Calculated properties

| compound | case | theory | remark | interaction energy (0.45 Å apart) [eV] | interaction energy (0.5 Å apart) [eV] | interaction energy (0.6 Å apart) [eV] | interaction energy (0.7 Å apart) [eV] | interaction energy (0.8 Å apart) [eV] | interaction energy (0.9 Å apart) [eV] |
|---|---|---|---|---|---|---|---|---|---|
| isolated system of one neutral rhenium atom and one neutral thallium atom | state: lowest found, energy reference: free atoms | scalar-relativistic LDA | not checked against measurements | 7953.8 | 5525.0 | 2845.5 | 1581.5 | 917.9 | 551.0 |